First-principles data

Cs3Np2PaTe6 (C2/m); r2SCAN+rVV10; site moments (Pa) 1.44 μB; site moments (Np) 3.92 μB
ScNi2B4 (Immm); DFT (r2SCAN); site moments (Ni) 0.07 μB
Cs4F10Pu (I4/m); DFT (r2SCAN); site moments (Pu) 2.47 μB
HfSe4V (C2/m); r2SCAN+rVV10; site moments (V) 1.39 μB
Hf2LaZn9 (R-3m); DFT (r2SCAN); site moments (La) 0.06 μB; site moments (Hf) 0.44 μB
WFe3Ir4 (C2/m); DFT (r2SCAN); site moments (W) -0.26 μB
Cr2InTe8V2 (Imm2); r2SCAN+rVV10; site moments (Cr) 3.11 μB; site moments (V) 1.95 μB
Pd2Pt8Ru (C2/m); DFT (r2SCAN); site moments (Ru) 1.82 μB; site moments (Pd) 0.28 μB
CrF12Sb2 (P-1); r2SCAN+U+rVV10; site moments (Cr) 3.16 μB
Ce6Mg23Si (Fm-3m); DFT (r2SCAN); site moments (Ce) 1.04 μB; site moments (Si) -0.04 μB
AgMg3Sc (Pnma); DFT (r2SCAN); site moments (Sc) 0.26 μB
Al3FePd2Ti3 (P-62m); DFT (r2SCAN); site moments (Ti) 0.49 μB; site moments (Fe) -1.04 μB; site moments (Pd) 0.11 μB